When O on As's site next to interstitial H in zinc-blende GaAs (F-43m) (charge +2, atom: As with 4 Ga at 2.40 to 2.51 Å, 3.0 Å from the defect) is calculated with r2SCAN, the As Bader charge q (ground state) is -0.68 e and the Δq_Bader(As) relative to the pristine bulk is -0.01 e.

We ran r2SCAN on Hf replacing Ga in CuAu-I ordered In0.5Ga0.5As (In and Ga in alternate (001) planes (the real alloy is mostly random), charge +1, atom: As with 1 Ga at 2.50 Å, 1 Hf at 2.58 Å and 2 In at 2.66 Å, 2.6 Å from the defect) and found that its As Bader charge q (ground state) is -0.95 e and its Δq_Bader(As) relative to the pristine bulk is -0.26 e.